First-principles data

CdHfF6, (001)-oriented slab, about 8 Å thick
functional: LDA
IP: 10.20 eV

Li2TlCl3, (010)-oriented slab, about 8 Å thick (on the ordered crystal's own axes), with Cs for the outermost Tl
functional: r2SCAN
IP: 6.07 eV

monoclinic GeO2 (space group No. 9), (010) face, 13.4 Å film
functional: mTASK
remark: doubtful: the cells may differ in a second way, such as a distortion that only some of them made, so their differences needn't come from the stated change
IP: 7.68 eV

tetragonal Pb4SnS5 (space group No. 87), (100) face, 13.9 Å film
functional: PBEsol
IP: 4.22 eV

CdHg2STe2 (space group Imm2), (100) surface, 6.7 Å film
functional: HISS+SOC
IP: 5.61 eV

orthorhombic YInO3, (100) face, 8.7 Å film
functional: r2SCAN
IP: 5.99 eV

SbSeCl, substitutional I impurity at the Cl site in a sheet, 1 in 12
functional: HSE06
remark: doubtful
IP: 6.25 eV

trigonal H2P2ZrO6 (space group No. 147), ultrathin sheet, 2 layers
functional: rVV10
IP: 6.85 eV

tetragonal Cs2CdGeTe4 (space group No. 121), (100) face, 9.0 Å film
functional: r2SCAN+D3(BJ)
IP: 5.32 eV

Gd2S3-type Sc2O3, (100) face, 8.4 Å film
functional: HISS
IP: 8.06 eV

monoclinic La3NPSb (space group No. 11), (110) face, 11.5 Å film
functional: r2SCAN+SOC
IP: 3.53 eV

perovskite ZnGeO3 (space group No. 62), (100) face, 5.1 Å film
functional: r2SCAN
IP: 6.61 eV

monoclinic ordered In0.5Al0.5S (space group No. 5), (100) face, 5.0 Å film
functional: optB88-vdW
IP: 5.67 eV

Li2TeI6, substitutional Sb impurity at the Te site in a sheet, 1 in 7
functional: PBEsol+D3
IP: 6.09 eV

In2B2As3Sb (space group Cm), (010) surface, 7.4 Å film
functional: EV93
IP: 4.20 eV

LuFeO3 orthoferrite, (100) face, 11.0 Å film
functional: HSE06
IP: 6.05 eV

Li2HfBr6 (space group P-31m), sheet, 2 layers
functional: r2SCAN+D3(BJ)
IP: 7.59 eV

tetragonal YOCl (space group No. 129), (100) face, 9.7 Å film
functional: r2SCAN
IP: 6.16 eV

tetragonal CuGa2AsTe2 (space group No. 119), (100) face, 10.4 Å film
functional: r2SCAN
IP: 4.09 eV

NaCaClBr2 (space group Cmcm), (100) surface, 8.2 Å film
functional: r2SCAN
IP: 6.50 eV

monoclinic ordered Ga0.8Al0.2P0.6Sb0.4 (space group No. 8), (010) face, 4.0 Å film
functional: LDA
IP: 5.45 eV

orthorhombic FrPbBi (space group No. 44), (010) face, 14.3 Å film
functional: HSE06
IP: 3.62 eV

cubic CaSnF6 (space group No. 225), (001) face, 12.7 Å film
functional: HLE17
IP: 11.39 eV

Ba3MoO6 (space group C2/m), (010) surface, 6.0 Å film
functional: r2SCAN+D3(BJ)
IP: 4.33 eV

orthorhombic Na3Ca2BiO6 (space group No. 70), (001) face, 5.0 Å film
functional: OFR2
IP: 3.69 eV

BiGaO3 (space group Pnma), (001) surface, 10.8 Å film
functional: r2SCAN
remark: doubtful: the cells may differ in a second way, such as a distortion that only some of them made, so their differences needn't come from the stated change
IP: 5.00 eV

rhombohedral BaVF6 (space group No. 148), (11-20) face, 7.4 Å film
functional: WC
IP: 5.48 eV

2H-CuAlO2 (space group P63/mmc), (10-10) surface, 7.4 Å film
functional: PBEsol+U
IP: 5.13 eV

TlMnAsI6 (space group P312), (11-20) surface, 11.0 Å film
functional: r2SCAN
IP: 5.81 eV

monoclinic ordered Ga0.4Al0.6As0.2Sb0.8 (space group No. 8), (010) face, 6.4 Å film
functional: r2SCAN+D3(BJ)-ATM
IP: 5.11 eV

tetragonal ordered NaIn0.5Ga0.5Se2 (space group No. 82), (100) face, 16.8 Å film
functional: optB88-vdW
IP: 5.65 eV

In5GaTeSe5 (space group Cm), sheet, 2 layers
functional: TASK
remark: doubtful
IP: 5.72 eV